In the lab, ZrO2 (phase not stated) shows a formation enthalpy of -1086 kJ/mol (298 K). At the PBE level, ZrO2 [P42/nmc] (remark: doubtful: it includes the strain energy of another functional's geometry) shows a formation energy of -3.38 eV/atom.
According to r²SCAN, perovskite-type CdO3V has a formation energy of -2.11 eV/atom.
At the LDA level, Pb2AlTaO6 [P4/mmm] (remark: doubtful: it includes the strain energy of another functional's geometry) shows a formation energy of -2.61 eV/atom.
According to PET-OMat-S (machine-learned potential), monoclinic Cl7ISr4 [Pm, monoclinic] has a formation energy of -2.53 eV/atom.
At the LDA level, tetragonal GeSiTi2 [P4/mmm, tetragonal] shows a formation energy of -0.57 eV/atom.
According to PBEsol, AgLiNb2O6 [R3] has a formation energy of -2.25 eV/atom.
At the LDA level, Y2Ni3PCl [R3m] (remark: doubtful: it includes the strain energy of another functional's geometry) shows a formation energy of -0.69 eV/atom.
According to PBEsol, tetragonal AlIn2N3 [I-4m2, tetragonal] has a formation energy of -0.43 eV/atom.
Experiment gives Ge3N4 (phase not stated) a formation enthalpy of -15.1 kcal/mol (298 K). According to PBE+D3(BJ), β-germanium nitride (remark: doubtful: it includes the strain energy of another functional's geometry) has a formation energy of -0.16 eV/atom.
At the PET-OMat-S (machine-learned potential) level, Ge3Si3N8 [C2] shows a formation energy of -0.56 eV/atom.
According to PBEsol, InGa2Sb2As [Imm2] has a formation energy of -0.13 eV/atom.
At the MACE-MPA-0 (machine-learned potential) level, AgCuAl2 [Pmm2] shows a formation energy of -0.06 eV/atom.